| crystal | system | theory | remark | result |
|---|---|---|---|---|
| missing O atom near the interface of an Al2O3 film on GaN(0001) | 1.1 Å inside the amorphous Al2O3 from interface 1, where it meets the Ga face (0001) of GaN, site with bonds to 2 Al and 1 Ga | TASK | one site in one model; a metastable level in HSE06; includes a wider rearrangement of the stack; not converged with the cell's size; the same calculation in HSE06 missed its lab check | transition level above valence band of GaN (+1/0) 1.58 eV |
| interstitial H near the interface of SiO2 on the polar faces of GaN | 3.6 Å into the amorphous SiO2 from interface 2, the N face, (000-1), of GaN against SiO2, bonded to 1 O at charge +1, bonded to 1 Ga at charge -1 | HSE06 | one site in one model; includes a wider rearrangement of the stack; this method missed its lab check | transition level above valence band of GaN (+1/-1) 3.15 eV; transition level below conduction band of GaN (+1/-1) 0.06 eV; transition level above valence band of amorphous SiO2 (+1/-1) 4.18 eV; transition level below conduction band of amorphous SiO2 (+1/-1) 3.29 eV |
| a Si dangling bond (backed by three N) with P in place of the Si near the interface of Si3N4 on the polar faces of GaN | 1.0 Å into the amorphous Si3N4 from interface 2, the N face, (000-1), of GaN against Si3N4 | TASK | one site in one model; the glass itself may hold the carrier; a nearby site is lower; a lower state of another sort isn't counted; the same calculation in HSE06 missed its lab check | transition level above valence band of GaN (+2/0) 0.91 eV |